Calculated properties

crystal	space group	case	functional	vacuum work function [eV]
EuAu2Ge2	I4/mmm	(100) surface, 8.8 Å film	DFT (PBEsol)	4.24